DFT results

ordered Sn₀.₂₅Si₀.₂₅Ge₀.₅ (I4̄2d, No. 122) (+3% biaxial strain parallel to (001), zero out-of-plane strain) was studied in PET-OMAD-S (machine-learned potential), where its energy relative to the unstrained cell equals 17.58 meV/atom and its mean in-plane stress, positive in tension equals 3.575 GPa. Within DFT (LDA), Cs2CdSe2O6 (R-3m) (+1.5% biaxial strain in the (10-10) plane) is found to have an energy relative to the unstrained cell of 1.718 meV/atom and a mean in-plane stress, positive in tension of 1.193 GPa. Within DFT-PBE, Li₂CdMn₃O₈ (R3̄m, No. 166) (+3% biaxial strain parallel to (112̄0), zero out-of-plane strain) (remark: doubtful) is found to have an energy relative to the unstrained cell of 12.67 meV/atom. BAlSb₂ (R3m, No. 160) (+1% biaxial strain parallel to (0001), zero out-of-plane strain) was studied in DFT-r2SCAN, where its energy relative to the unstrained cell equals 2.302 meV/atom and its mean in-plane stress, positive in tension equals 1.510 GPa.